DFT results

non-crystalline In2O3, O atom (neighbours In at 2.15 Å (which has 6 O), In at 2.18 Å (5 O), In at 2.24 Å (4 O), In at 2.42 Å (5 O); 2.91 Å from the defect) at an O vacancy holding one H (charge +1; as H on metal; the missing O was bonded to 3 In; nearest metals In at 1.9 Å, In at 2.0 Å, In at 2.9 Å, In at 3.6 Å and In at 3.7 Å) by HSE06 ΔSCF on r2SCAN geometries (remark: not checked against measurements; a learned potential made the glass; without the cell's charged background, about 0.2 eV higher per unit of positive charge) → core-level O 1s binding-energy shift (relative to its element's mean in the defect-free film) 0.33 eV
amorphous InGaZnO4 of low density (4.75 g/cm³), O atom (of a hydroxyl; neighbours Ga at 1.87 Å (which has 4 O), In at 2.21 Å (6 O); H at 0.964 Å; 0.96 Å from the defect) at interstitial H (charge +1; as a hydroxyl; nearest metals Ga at 2.4 Å, In at 2.7 Å, Ga at 3.3 Å, Zn at 3.5 Å and Ga at 3.7 Å) by r2SCAN ΔSCF (remark: a learned potential made the glass; without the cell's charged background, about 0.2 eV higher per unit of positive charge) → core-level O 1s binding-energy shift (relative to its element's mean in the defect-free film) 2.30 eV
amorphous In-Ga-Zn oxide (In:Ga:Zn = 2:1:1), O atom (neighbours Ga at 1.86 Å (which has 4 O), Zn at 2.04 Å (5 O), In at 2.18 Å (6 O), In at 2.46 Å (6 O)), defect-free, quenched sample 7 by r2SCAN ΔSCF (remark: not checked against measurements; a learned potential made the glass) → core-level O 1s binding-energy shift (relative to its element's mean in the defect-free film) -0.34 eV
monoclinic gallia, As on the Ga site, charge +2, on the Ga site with 4 O at 1.84 to 1.87 Å, atom: O with 1 As at 1.71 Å and 1 Ga at 2.12 Å, 1.7 Å from the defect by r2SCAN ΔSCF (remark: such values missed their lab check) → core-level O 1s binding-energy shift (relative to the same site in the perfect crystal) 1.83 eV, core-level O 1s binding-energy shift (relative to the mean over O's sites in the perfect crystal) 1.93 eV, initial-state part of the O 1s shift (relative to the same site in the perfect crystal) 1.77 eV, final-state (screening) part of the O 1s shift (relative to the same site in the perfect crystal) 0.06 eV
O-covered Mo(110) (0.50 ML, threefold sites, 2×1), O atom (in C2F3O2; bonded to C, and to 3 Mo of the surface) of reacted CF3COOH (split into C2F3O2 (on Mo) and H (on Mo)), coverage 0.89 × 10¹⁴ cm⁻² by PBEsol ΔSCF on r2SCAN+rVV10 geometries (remark: not checked against measurements; other products may be lower) → core-level O 1s binding-energy shift (relative to O bonded to C in gaseous CF3COOH, after adding the adsorbate-free surface's work function) -1.87 eV
nitrided SiO2 film on the polar 4H-SiC surfaces, O atom (bonded to 3 Si at 1.75 to 1.83 Å; 4.5 Å from the defect's centre; 3.3 Å into the amorphous SiO2 from the interface at the Si face (0001) of 4H-SiC) at an O vacancy (charge +2; 5.4 Å into the amorphous SiO2 from the interface at the Si face (0001) of 4H-SiC) in a stack by HSE06 ΔSCF (remark: atoms' shifts narrowly missed their lab check; one small model of the interface; atoms move off their sites) → core-level O 1s binding-energy shift (relative to the mean line inside the amorphous SiO2 without the defect) 2.79 eV
amorphous In-Ga-Zn-O (In:Ga:Zn = 10:1:1), O atom (of a hydroxyl; neighbours Zn at 2.08 Å (which has 4 O), In at 2.18 Å (5 O), In at 2.35 Å (6 O); H at 0.985 Å; 0.99 Å from the defect) at interstitial H (charge +1; as a hydroxyl; nearest metals In at 2.5 Å, In at 2.7 Å, Zn at 2.7 Å, In at 2.9 Å and In at 3.1 Å) by r2SCAN ΔSCF (remark: a learned potential made the glass; without the cell's charged background, about 0.2 eV higher per unit of positive charge) → core-level O 1s binding-energy shift (relative to its element's mean in the defect-free film) 1.90 eV
amorphous In-Ga-Zn-O (In:Ga:Zn = 2:2:1), O atom (of a hydroxyl; neighbours Ga at 1.94 Å (which has 4 O), In at 2.23 Å (6 O), In at 2.36 Å (6 O); H at 0.984 Å; 0.98 Å from the defect) at interstitial H (charge -1; as a hydroxyl; nearest metals Ga at 2.6 Å, In at 2.6 Å, Ga at 2.6 Å, In at 2.7 Å and Ga at 3.1 Å) by LAK ΔSCF on r2SCAN geometries (remark: a learned potential made the glass; it may ionize in a larger cell; metals trap two of the electrons, and in HSE06 such forms are almost never as stable as charge +1; without the cell's charged background, about 0.2 eV higher per unit of positive charge) → core-level O 1s binding-energy shift (relative to its element's mean in the defect-free film) 2.29 eV
monoclinic ZrO2(-111) hydroxylated to 4.5 bridged OH groups/nm², O atom (in C6H18N3O3Zr; bonded to H and O; accepting an H bond from O, donating an H bond to O) of the adsorbed product of the step O-Zr(NMe2)3* + O3 → O-Zr(NMe2)2(NMeCH2-OOOH)* (earlier: Zr(NMe2)4 binds at O-H and loses NMe2 as HNMe2), coverage 0.75 × 10¹⁴ cm⁻² by HSE06 ΔSCF on r2SCAN+rVV10 geometries (remark: not checked against measurements; the product may have lower forms; less sure, as electrons probably drifted into a level that the hole pulls down) → core-level O 1s binding-energy shift (relative to O bonded to O in gaseous O3) -2.79 eV
a-InZnO (In:Zn = 1:1), O atom (neighbours In at 2.15 Å (which has 5 O), In at 2.21 Å (6 O), In at 2.26 Å (6 O), In at 2.45 Å (5 O)), quenched, defect-free, sample ID 2 by LAK ΔSCF on r2SCAN geometries (remark: not checked against measurements; a learned potential made the glass) → core-level O 1s binding-energy shift (relative to its element's mean in the defect-free film) -0.17 eV
hydroxylated α-Al2O3(0001) (15.3 bridging OH/nm²), O atom (in CH3O3S; bonded to S; accepting 2 H bonds from O; one of 2 alike) of the adsorbed product of the step OH* + MeSO3H → O3SMe* + H2O, coverage 0.73 × 10¹⁴ cm⁻² by PBEsol ΔSCF on r2SCAN+rVV10 geometries (remark: not checked against measurements; the product may have lower forms) → core-level O 1s binding-energy shift (relative to O bonded to S in gaseous MeSO3H) -2.15 eV
a-GaZnO (Ga:Zn = 1:5), hydroxyl's O at interstitial H (charge -1; with two electrons trapped on metals) by LAK ΔSCF on r2SCAN geometries (remark: a learned potential made the glass; without the cell's charged background, about 0.2 eV higher per unit of positive charge; some sites may ionize in a larger cell; most sites include a lasting rearrangement of the glass; most sites are probably less stable than at charge +1) → core-level O 1s binding-energy shift (relative to its element's mean in the defect-free film, mean over 8 sites) 1.42 eV, core-level O 1s binding-energy shift (relative to its element's mean in the defect-free film, lowest of 8 sites) 0.53 eV, core-level O 1s binding-energy shift (relative to its element's mean in the defect-free film, highest of 8 sites) 2.09 eV
dried a-SiO2 with strained, exposed Si atoms and 1.4 free OH groups per nm², O atom (in C3H9HfO3; bonded to C and Hf; accepting an H bond from O; one of 2 alike) of reacted Hf(OMe)4 (split into C3H9HfO3 (on O and Si) and CH3O (on Si)), coverage 0.69 × 10¹⁴ cm⁻² by HSE06 ΔSCF on r2SCAN+rVV10 geometries (remark: not checked against measurements; one small patch, and a learned potential made the glass; the surface is metastable, as it has a lower form; other products may be lower) → core-level O 1s binding-energy shift (relative to O bonded to C and Hf in gaseous Hf(OMe)4) -0.34 eV
non-crystalline HfO2 carrying 6.7 OH per nm² of surface, O atom (bonded to H and O; accepting an H bond from O, donating an H bond to O) of intact adsorbed H2O2, coverage 0.84 × 10¹⁴ cm⁻² by PBEsol ΔSCF on r2SCAN+rVV10 geometries (remark: not checked against measurements; one small patch, and a learned potential made the glass; less sure, as electrons probably drifted into a level that the hole pulls down) → core-level O 1s binding-energy shift (relative to O bonded to H and O in gaseous H2O2) -3.11 eV
beta-silicon nitride, complex formed by an interstitial O atom and an interstitial O atom, charge 0, on the N site with 3 Si at 1.73 to 1.74 Å, atom: O with 2 Si at 1.61 to 1.71 Å, part of the defect by HSE06 ΔSCF on r2SCAN geometries (remark: such values missed their lab check) → core-level O 1s binding-energy shift (relative to O on N's site at charge +1) -3.17 eV
a-InGaO (In:Ga = 1:1), O atom (neighbours Ga at 1.89 Å (which has 4 O), Ga at 2.09 Å (5 O), In at 2.16 Å (6 O), In at 2.21 Å (5 O)), quenched, defect-free, sample ID 3 by HSE06 ΔSCF on r2SCAN geometries (remark: not checked against measurements; a learned potential made the glass) → core-level O 1s binding-energy shift (relative to its element's mean in the defect-free film) 0.42 eV